Simulation summary

MgZr2Ga2 in No. 127 by DFT (r2SCAN) => Zr 4d partial density of states at the Fermi level per eV per Zr atom 0.60, Ga 4s partial density of states at the Fermi level per eV per Ga atom 0.003, Ga 4p partial density of states at the Fermi level per eV per Ga atom 0.15
Rh3ZnAl2 in No. 123 by DFT (r2SCAN) => Rh 4d partial density of states at the Fermi level per eV per Rh atom 0.29, Zn 3d partial density of states at the Fermi level per eV per Zn atom 0.012, Al 3p partial density of states at the Fermi level per eV per Al atom 0.093
CoIr3 in No. 123 by DFT (r2SCAN) => Co 3d partial density of states at the Fermi level per eV per Co atom 1.08, Ir 5d partial density of states at the Fermi level per eV per Ir atom 0.70
Y4AgTeSe2 in No. 10 by r2SCAN+rVV10 => Ag 4d partial density of states at the Fermi level per eV per Ag atom 0.040, Y 4d partial density of states at the Fermi level per eV per Y atom 0.87, Te 5s partial density of states at the Fermi level per eV per Te atom 0.006, Te 5p partial density of states at the Fermi level per eV per Te atom 0.097, Se 4p partial density of states at the Fermi level per eV per Se atom 0.092
SrSn2Ge2 in P-3m1 by DFT (r2SCAN) => Sr 4d partial density of states at the Fermi level per eV per Sr atom 0.14, Sn 5s partial density of states at the Fermi level per eV per Sn atom 0.075, Sn 5p partial density of states at the Fermi level per eV per Sn atom 0.16, Ge 4s partial density of states at the Fermi level per eV per Ge atom 0.043, Ge 4p partial density of states at the Fermi level per eV per Ge atom 0.17
HfZr5Al3 in P63/mcm by DFT (r2SCAN) => Hf 5d partial density of states at the Fermi level per eV per Hf atom 1.10, Zr 4d partial density of states at the Fermi level per eV per Zr atom 1.00, Al 3p partial density of states at the Fermi level per eV per Al atom 0.20
NdZn5 in No. 191 by DFT (r2SCAN) => Nd 5d partial density of states at the Fermi level per eV per Nd atom 0.86, Zn 3d partial density of states at the Fermi level per eV per Zn atom 0.007
Fe3Ni in No. 139 by DFT (r2SCAN) => Fe 3d partial density of states at the Fermi level per eV per Fe atom 0.63, Ni 3d partial density of states at the Fermi level per eV per Ni atom 0.60
Ir2ZrGa in No. 139 by DFT (r2SCAN) => Ir 5d partial density of states at the Fermi level per eV per Ir atom 0.20, Zr 4d partial density of states at the Fermi level per eV per Zr atom 0.22, Ga 4s partial density of states at the Fermi level per eV per Ga atom 0.025, Ga 4p partial density of states at the Fermi level per eV per Ga atom 0.17
YRh in Cmcm by DFT (r2SCAN) => Y 4d partial density of states at the Fermi level per eV per Y atom 0.15, Rh 4d partial density of states at the Fermi level per eV per Rh atom 0.12
La2Zn2Ge in C2/m by DFT (r2SCAN) => La 5d partial density of states at the Fermi level per eV per La atom 1.16, La 4f partial density of states at the Fermi level per eV per La atom 0.079, Zn 3d partial density of states at the Fermi level per eV per Zn atom 0.012, Ge 4s partial density of states at the Fermi level per eV per Ge atom 0.015, Ge 4p partial density of states at the Fermi level per eV per Ge atom 0.15
SrAl in No. 194 by r2SCAN+rVV10 => Sr 4d partial density of states at the Fermi level per eV per Sr atom 0.43, Al 3p partial density of states at the Fermi level per eV per Al atom 0.24